First-principles data

| Formula | Space group | Case | lab value | Theory | Remark | Result |
|---|---|---|---|---|---|---|
| Ir<sub>2</sub>Re | Pnma, orthorhombic | - | - | r²SCAN, from the Fermi surface | - | mean plasma energy ħω_p 4.97 eV |
| Zn<sub>6</sub>Hf<sub>6</sub>N | Fd-3m, cubic | (111) surface plane | - | DFT (r2SCAN) | on the second side of (111), next to Hf | kinetic barrier to dissociation of surface-bound H<sub>2</sub> with the r2SCAN meta-GGA 0.02 eV; transition-state (TS) energy for H<sub>2</sub> splitting at the r2SCAN level -0.41 eV |
| Sr2LaTaO6 | Pc | - | - | hybrid DFT (HSE06) | - | computed E<sub>gap</sub> 5.76 eV |
| Nb<sub>2</sub>N<sub>3</sub> | Ia-3, cubic | (111) surface plane | - | DFT (r2SCAN) | - | WF 4.12 eV |
| MoVO<sub>5</sub> | P4/n, tetragonal | - | - | r²SCAN+U+rVV10 | - | mass density 4.25 g/cc; energy relative to competing phases 21 meV atom⁻¹ |
| Si<sub>6</sub>P<sub>2</sub>S<sub>9</sub> | P-43m, cubic | - | - | hybrid DFT (HSE06) | - | computed E<sub>gap</sub> 3.20 eV |
| MgF2 | Pnma | - | MgF2 (P42/mnm): optical gap = 11.8 eV (single crystal, approximate one-photon absorption edge) | r²SCAN+rVV10 | - | computed E<sub>gap</sub> 7.80 eV |
| KSc21Te32 | P2/m | - | - | r²SCAN+rVV10 | - | mass density 5.16 g/cc; energy relative to competing phases 28 meV atom⁻¹; cohesive energy per atom 4.56 eV atom⁻¹ |
| Y8As9S7 | Pm | - | - | DFT (r2SCAN) | - | cell volume per atom 21.1 Å^3/atom |
| Sr2Ir3Ge3 | P63/mcm | - | - | r²SCAN+rVV10 | - | total magnetic moment per atom 0.00 μB per atom |
| PbGeO<sub>4</sub> | I4<sub>1</sub>/a, tetragonal | - | - | hybrid DFT (HSE06) | - | computed smallest direct gap 1.17 eV; computed E<sub>gap</sub> with SO coupling 1.19 eV |
| Nb<sub>4</sub>Tl<sub>2</sub>O<sub>11</sub> | C2, monoclinic | - | - | r²SCAN+rVV10 | - | total magnetic moment per atom 0.00 μB per atom |